Computed values

Q: What does r2SCAN give for CNNaO (R3m, rhombohedral) (at 5 GPa)?
A: The theoretical band gap is 5.16 eV.

Q: What does LDA give for zincite (zinc monoxide) (-1.5% biaxial strain in the (0001) plane)?
A: The theoretical band gap is 0.79 eV.
Measurements on unstrained ZnO (wurtzite, P63mc) find a band gap of 3.37 eV (bulk).